Computed values

Cu [Fm-3m], F_Cu-N_i pair, 108-site supercell, 3.46 Å apart, sharing 1 host neighbour, N beside 6 Cu | r2SCAN meta-GGA (remark: not checked against measurements) | binding energy (positive if they attract) 0.053 eV